Simulation summary

r²SCAN+rVV10 gives a B atom occupying a Ge lattice site in alpha-GeTe (#160) a nearest-neighbour distance d_NN of B (neighbour: Te), charge +1 of 2.20 angstrom, a displacement of B from the lattice site in charge state +1 of 1.10 angstrom, a nearest-neighbour distance d_NN of B (neighbour: Te), charge 0 of 2.24 angstrom, a displacement of B from the lattice site in charge state 0 of 0.87 angstrom, a nearest-neighbour distance d_NN of B (neighbour: Te), charge -1 of 2.40 angstrom and a displacement of B from the lattice site in charge state -1 of 0.46 angstrom.